Computed values

With GGA-PBEsol, we obtain for the Mo vacancy on Si-terminated A15 Mo3Si(111) (ideal cut, lowest-energy termination) (remark: the same calculation in r2SCAN missed its lab check on pure metals' adatoms; this ideal face wouldn't be stable in equilibrium) a migration energy of 2.59 eV and an activation energy Q for diffusion, formation plus migration, at exact stoichiometry and 300 °C of 2.90 eV.
Calculations on the Si vacancy on Si-terminated C49 ZrSi2(130) (ideal cut, lowest-energy termination) with r²SCAN (remark: this method missed its lab check on pure metals' adatoms; a lower path may exist; this ideal face wouldn't be stable in equilibrium) yield a migration energy barrier transverse to [001] of 2.13 eV.